The reaction OMe* + aniline → NHPh* + MeOH on α-cristobalite SiO2(101) surface with 4.9 OCH3 groups per nm² (surface cell area 1.63 nm², p = 10 Pa) was studied in transition-state theory on ωB97M-V//r²SCAN+rVV10 (remark: r2SCAN+rVV10 missed its lab check on sticking probabilities), where its log10 of the net turnover frequency in s⁻¹ at 150 °C, neglecting competing reactions equals -18.4, its log10 of the net turnover frequency in s⁻¹ at 250 °C, neglecting competing reactions equals -15.3, its log10 of the net turnover frequency in s⁻¹ at 350 °C, neglecting competing reactions equals -13.2 and its log10 of the net turnover frequency in s⁻¹ at 450 °C, neglecting competing reactions equals -11.6.
Within transition-state theory on rev-vdW-DF2//r²SCAN+rVV10, the reaction Mo(PhEt)2 → Mo(PhEt)* + PhEt* (Mo(PhEt)2 = bis(ethylbenzene)molybdenum) on clean (100)-oriented TiN surface (surface cell area 1.16 nm², p = 10 Pa) (remark: this method missed its lab check on sticking probabilities; a by-product's leaving isn't counted; a structure isn't fully relaxed; crowded by its periodic images; from a constrained structure, not a true saddle; with estimated vibrations) is found to have a log10 of the net turnover frequency in s⁻¹ at 150 °C, neglecting competing reactions of -3.8, a log10 of the net turnover frequency in s⁻¹ at 250 °C, neglecting competing reactions of -3.4, a log10 of the net turnover frequency in s⁻¹ at 350 °C, neglecting competing reactions of -3.1 and a log10 of the net turnover frequency in s⁻¹ at 450 °C, neglecting competing reactions of -2.9.
The reaction N-H* + HfCp2Cl2 → N-Hf(C5H5)2Cl* + HCl (HfCp2Cl2 = dichlorobis(cyclopentadienyl)hafnium) at a full inhibitor layer of acetic acid (bound by AcOH + NH2* → C2H3O2* + NH3; 4.3 per nm²) on non-crystalline Si3N4 with 4.3 surface NH2 and 4.3 surface NH per square nanometer (surface cell area 1.16 nm², p = 10 Pa) was studied in transition-state theory on optB88-vdW//r²SCAN+rVV10 (remark: not checked against measurements; a higher saddle may lie on the way; a spectator ligand has slipped on or left its metal; its edge-sharing tetrahedra may be unusually reactive; one patch of a glass that a learned potential made; the slab has a lower form; with estimated vibrations), where its log10 of the net turnover frequency in s⁻¹ at 150 °C, neglecting competing reactions equals -33.0, its log10 of the net turnover frequency in s⁻¹ at 250 °C, neglecting competing reactions equals -27.1 and its log10 of the net turnover frequency in s⁻¹ at 350 °C, neglecting competing reactions equals -23.2.
The reaction C3H9OSi* + H2O → C3H10OSi + OH* at a full inhibitor layer of chlorotrimethylsilane (bound by SiMe3Cl + H* → SiC3H9* + HCl; 2.5 per nm²) on a-HfO2 with an OH site density of 6.7 sites/nm² (surface cell area 1.19 nm², p = 10 Pa) was studied in transition-state theory on ωB97M-V//r²SCAN+rVV10 (remark: r2SCAN+rVV10 missed its lab check on layers' densities and losses; one patch of a glass that a learned potential made), where its log10 of the net turnover frequency in s⁻¹ at 150 °C, neglecting competing reactions equals -1.1, its log10 of the net turnover frequency in s⁻¹ at 250 °C, neglecting competing reactions equals -0.8, its log10 of the net turnover frequency in s⁻¹ at 350 °C, neglecting competing reactions equals -0.6 and its log10 of the net turnover frequency in s⁻¹ at 450 °C, neglecting competing reactions equals -0.4.
The reaction Hf(NMe2)4 → Hf(NMe2)3* + NMe2* (Hf(NMe2)4 = tetrakis(dimethylamido)hafnium) at a full inhibitor layer of 1,2,4-triazole (bound by triazole → C2H3N3*; 3.8 per nm²), less one molecule per cell, on bare Ru(0001) (1.57 nm² cell, gas at 10 Pa) was studied in transition-state theory on optB88-vdW//r²SCAN+rVV10 (remark: not checked against measurements; from a constrained structure, not a true saddle; the inhibitors move aside, over an unknown barrier; the product can fall back, so it assumes a further step that takes 1 s; the rate leaves out the wait in a deeper state, so may be far too fast; the top may be a constrained point on the way into the layer; with estimated vibrations), where its log10 of the net turnover frequency in s⁻¹ at 150 °C, neglecting competing reactions equals 0.4, its log10 of the net turnover frequency in s⁻¹ at 250 °C, neglecting competing reactions equals -3.5 and its log10 of the net turnover frequency in s⁻¹ at 350 °C, neglecting competing reactions equals -6.1.
The reaction Hf(NMe2)4 → Hf(NMe2)3* + NMe2* (Hf(NMe2)4 = tetrakis(dimethylamido)hafnium) at a full inhibitor layer of iodoethane (bound by EtI → C2H5* + I*; 2.7 per nm²), less one molecule per cell, on bare Cu(111) (1.48 nm² cell, gas at 10 Pa) was studied in transition-state theory on r²SCAN+rVV10 (remark: not checked against measurements; the inhibitors move aside, over an unknown barrier; the product can fall back, so it assumes a further step that takes 1 s; with estimated vibrations), where its log10 of the net turnover frequency in s⁻¹ at 150 °C, neglecting competing reactions equals -18.9, its log10 of the net turnover frequency in s⁻¹ at 250 °C, neglecting competing reactions equals -18.8 and its log10 of the net turnover frequency in s⁻¹ at 350 °C, neglecting competing reactions equals -18.8.
The reaction MoO2Cl2 → MoO2Cl2* (between the inhibitors) at a full inhibitor layer of pyridine (bound by pyridine → C5H4N* + H*; 3.8 per nm²) on bare C54-TiSi2(001) slab (surface cell area 1.57 nm², p = 10 Pa) was studied in transition-state theory on r²SCAN+rVV10 (remark: not checked against measurements; a lower path may exist; from a constrained structure, not a true saddle; the adsorbed precursor is ionized, so this holds only at about one per cell; the product can fall back, so it assumes a further step that takes 1 s; the slab has a lower form; the top may be a constrained point on the way into the layer; with estimated vibrations), where its log10 of the net turnover frequency in s⁻¹ at 250 °C, neglecting competing reactions equals 4.2, its log10 of the net turnover frequency in s⁻¹ at 400 °C, neglecting competing reactions equals 1.6 and its log10 of the net turnover frequency in s⁻¹ at 550 °C, neglecting competing reactions equals -1.2.
Within transition-state theory on HSE06-D3(BJ)//r²SCAN+rVV10, the reaction aniline → NHPh* + H* (by N-H scission, opening one of the surface's Si-Ge bonds) on Si0.5Ge0.5(100)-2×1 surface with one hydrogen atom bonded to each end of every dimer (surface cell area 1.22 nm², p = 10 Pa) (remark: r2SCAN+rVV10 missed its lab check on sticking probabilities; one random arrangement of the alloy; the product can fall back, so it assumes a further step that takes 1 s) is found to have a log10 of the net turnover frequency in s⁻¹ at 150 °C, neglecting competing reactions of -7.0, a log10 of the net turnover frequency in s⁻¹ at 250 °C, neglecting competing reactions of -8.1, a log10 of the net turnover frequency in s⁻¹ at 350 °C, neglecting competing reactions of -8.9 and a log10 of the net turnover frequency in s⁻¹ at 450 °C, neglecting competing reactions of -9.5.
The reaction HfCp2Cl2 → C10H9Cl2Hf* + H* (by C-H scission; HfCp2Cl2 = dichlorobis(cyclopentadienyl)hafnium) on clean Pt(111) (surface cell area 1.07 nm², p = 10 Pa) was studied in transition-state theory on r²SCAN+rVV10 (remark: this method missed its lab check on sticking probabilities; a lower path may exist; a lower, reacted state exists; assumes that the H is carried off; its electronic state is in doubt; with estimated vibrations), where its log10 of the net turnover frequency in s⁻¹ at 150 °C, neglecting competing reactions equals 4.1, its log10 of the net turnover frequency in s⁻¹ at 250 °C, neglecting competing reactions equals 4.1, its log10 of the net turnover frequency in s⁻¹ at 350 °C, neglecting competing reactions equals 4.0 and its log10 of the net turnover frequency in s⁻¹ at 450 °C, neglecting competing reactions equals 4.0.
Within transition-state theory on r²SCAN+rVV10, the reaction [C2H3O2]* + HfCl4 → Cl* + [C2H3O2]HfCl3* at a full inhibitor layer of acetic acid (bound by AcOH + OH* → C2H3O2* + H2O; 4.1 per nm²), less one molecule per cell, on a-TiO2 with an OH site density of 4.1 sites/nm² (surface cell area 1.46 nm², p = 10 Pa) (remark: not checked against measurements; one patch of a glass that a learned potential made; the product can fall back, so it assumes a further step that takes 1 s; with estimated vibrations) is found to have a log10 of the net turnover frequency in s⁻¹ at 150 °C, neglecting competing reactions of 2.0, a log10 of the net turnover frequency in s⁻¹ at 250 °C, neglecting competing reactions of 0.2 and a log10 of the net turnover frequency in s⁻¹ at 350 °C, neglecting competing reactions of -2.0.
The reaction O-H* + Hf(NMe2)4 → O-Hf(NMe2)3* + HNMe2 (Hf(NMe2)4 = tetrakis(dimethylamido)hafnium) at a full inhibitor layer of trimethoxy(propyl)silane (bound by Si(nPr)(OMe)3 + H* → SiC5H13O2* + CH4O; 2.3 per nm²), less one molecule per cell, on hydroxylated m-ZrO2(-111) surface (4.5 bridging OH/nm²) (surface cell area 1.33 nm², p = 10 Pa) was studied in transition-state theory on optB88-vdW//r²SCAN+rVV10 (remark: not checked against measurements; with estimated vibrations), where its log10 of the net turnover frequency in s⁻¹ at 150 °C, neglecting competing reactions equals 4.1, its log10 of the net turnover frequency in s⁻¹ at 250 °C, neglecting competing reactions equals 4.1 and its log10 of the net turnover frequency in s⁻¹ at 350 °C, neglecting competing reactions equals 4.0.
The reaction [S]* + Ta(NMe2)5 → NMe2* + [S]Ta(NMe2)4* (Ta(NMe2)5 = pentakis(dimethylamido)tantalum) at a full inhibitor layer of butanethiol (bound by BuSH → C4H9* + S* + ½ H2; 2.7 per nm²), less one molecule per cell, on bare W(110) (1.48 nm² cell, gas at 10 Pa) was studied in transition-state theory on rev-vdW-DF2//r²SCAN+rVV10 (remark: not checked against measurements; from a constrained structure, not a true saddle; the product can fall back, so it assumes a further step that takes 1 s; the separated products may be too high; with estimated vibrations), where its log10 of the net turnover frequency in s⁻¹ at 150 °C, neglecting competing reactions equals -17.2, its log10 of the net turnover frequency in s⁻¹ at 250 °C, neglecting competing reactions equals -17.4 and its log10 of the net turnover frequency in s⁻¹ at 350 °C, neglecting competing reactions equals -17.5.
The reaction O-H* + Ru(PhEt)(Et-chd) → O-Ru(PhEt)(Et-chd·H)* (Ru(PhEt)(Et-chd) = (1-ethyl-1,4-cyclohexadiene)(ethylbenzene)ruthenium) on Cu2O(100) with 5.6 bridging OH per nm² (a model of copper's native oxide) (1.43 nm² cell, gas at 10 Pa) was studied in transition-state theory on optB88-vdW//r²SCAN+rVV10 (remark: r2SCAN+rVV10 missed its lab check on sticking probabilities; a lower path may exist; crowded by its periodic images; the product can fall back, so it assumes a further step that takes 1 s), where its log10 of the net turnover frequency in s⁻¹ at 150 °C, neglecting competing reactions equals -10.9, its log10 of the net turnover frequency in s⁻¹ at 250 °C, neglecting competing reactions equals -11.9, its log10 of the net turnover frequency in s⁻¹ at 350 °C, neglecting competing reactions equals -12.5 and its log10 of the net turnover frequency in s⁻¹ at 450 °C, neglecting competing reactions equals -13.0.
Within transition-state theory on rev-vdW-DF2//r²SCAN+rVV10, the reaction SiMe(NMe2)3 → C7H20N3Si* + H* (by C-H scission; SiMe(NMe2)3 = tris(dimethylamino)(methyl)silane) on bare Mo(110) (1.12 nm² cell, gas at 10 Pa) (remark: this method missed its lab check on sticking probabilities; assumes that the H is carried off; with estimated vibrations) is found to have a log10 of the net turnover frequency in s⁻¹ at 150 °C, neglecting competing reactions of 4.3, a log10 of the net turnover frequency in s⁻¹ at 250 °C, neglecting competing reactions of 4.2, a log10 of the net turnover frequency in s⁻¹ at 350 °C, neglecting competing reactions of 3.9 and a log10 of the net turnover frequency in s⁻¹ at 450 °C, neglecting competing reactions of 2.9.
The reaction O-[C3H9Si]* + Ru(EtCp)2 → O-Ru(EtCp)* + [C3H9Si]EtCp (Ru(EtCp)2 = bis(ethylcyclopentadienyl)ruthenium) at a full inhibitor layer of (dimethylamino)trimethylsilane (bound by SiMe3(NMe2) + H* → SiC3H9* + C2H7N; 3.9 per nm²) on a-Ta2O5 with an OH site density of 4.7 sites/nm² (surface cell area 1.27 nm², p = 10 Pa) was studied in transition-state theory on rev-vdW-DF2//r²SCAN+rVV10 (remark: not checked against measurements; crowded by its periodic images; from a constrained structure, not a true saddle; one patch of a glass that a learned potential made; the final products' energy is unknown; the slab has a lower form; with estimated vibrations), where its log10 of the net turnover frequency in s⁻¹ at 150 °C, neglecting competing reactions equals -72.8, its log10 of the net turnover frequency in s⁻¹ at 250 °C, neglecting competing reactions equals -59.4 and its log10 of the net turnover frequency in s⁻¹ at 350 °C, neglecting competing reactions equals -50.2.
Within transition-state theory on HSE06-D3(BJ)//r²SCAN+rVV10, the reaction H2 → H* + H* on amorphous MoO3 with 4.1 OH/nm² (model of the native oxide on Mo) (surface cell area 1.46 nm², p = 10 Pa) (remark: r2SCAN+rVV10 missed its lab check on barriers; one patch of a glass that a learned potential made; the product can fall back, so it assumes a further step that takes 1 s; with estimated vibrations) is found to have a log10 of the net turnover frequency in s⁻¹ at 150 °C, neglecting competing reactions of -22.8, a log10 of the net turnover frequency in s⁻¹ at 250 °C, neglecting competing reactions of -20.6, a log10 of the net turnover frequency in s⁻¹ at 350 °C, neglecting competing reactions of -19.1 and a log10 of the net turnover frequency in s⁻¹ at 450 °C, neglecting competing reactions of -18.1.